With r2SCAN+U, we obtain for NiO2 (Fd-3m) a bulk modulus of 123 GPa. Calculations on Ba2CuO6W (C2/m) with r2SCAN+U yield a bulk modulus of 110 GPa.